Crystal, Symmetry, Functional, Result
Cs4EuMg3F12, R-3m, r2SCAN, E_f -3.54 eV atom⁻¹
Cu3Au7, #12, r2SCAN, closest Cu–Au contact distance 2.68 Å
Sr4AsP2, #122, r2SCAN+rVV10, density of electronic states at εF 0.91 per eV per atom
FrLa(SeO4)2, #147, HSE06, computed smallest direct gap 6.15 eV; computed band gap with SOC 6.09 eV; computed Eg^dir (with SOC) 6.09 eV
Y4Sc3Rh2, C2/m, r2SCAN, volume magnetization μ0M 0.019 T; spin polarisation P(EF) -11 %
YGa4, #74, r2SCAN, K0 75 GPa
Ba3Hf2O5S2, #139, r2SCAN, CBM effective mass 0.76 m_e
Be2GeSiP4, #82, GW (G0W0@r2SCAN), computed smallest direct gap 2.14 eV; spectral weight of the quasiparticle peak at the VBM 0.78; QP renormalization factor Z_CBM 0.80; computed band gap with SOC 1.78 eV; computed Eg^dir (with SOC) 2.12 eV
Na3Sc2TiTe6, #12, r2SCAN+rVV10 shifted to the HSE06 gap, computed optical absorption onset relative to Eg 0.07 eV; threshold energy for direct absorption of 10 per micrometer 2.02 eV; direct absorption coefficient at 589 nm 12 per μm; theoretical maximum power conversion efficiency of a 0.5 μm thick solar cell from direct absorption 29.6 %
K5Li2EuF10, #62, r2SCAN shifted to the HSE06 gap, threshold energy for direct absorption of 1 per micrometer 6.22 eV; computed optical absorption onset relative to Eg 1.12 eV; threshold energy for direct absorption of 10 per micrometer 11.33 eV; direct absorption coefficient at 589 nm 0.00 per μm; theoretical maximum power conversion efficiency of a 0.5 μm thick solar cell from direct absorption 0.0 %
Co7Pt3, #12, r2SCAN, modulus of elasticity in shear 94.6 GPa; tensile modulus 247 GPa; Poisson ratio 0.31; density 13.3 g/cm3; hydrostatic bulk modulus 212 GPa; universal anisotropy 1.4
Na3Mn4Te6, #12, r2SCAN+rVV10, density of electronic states at εF 0.28 per eV per atom